Calculated properties

PtSi, (100) film, about 8 Å thick by DFT (PBEsol) -> density of states within about 0.2 eV of the Fermi energy 0.356 states/eV per atom
Ag<sub>5</sub>Al<sub>3</sub> (space group R3m, rhombohedral), (11-20) facet, film 7.3 angstroms in thickness by r²SCAN+D3(BJ)-ATM -> density of states within about 0.2 eV of the Fermi energy 0.296 states/eV per atom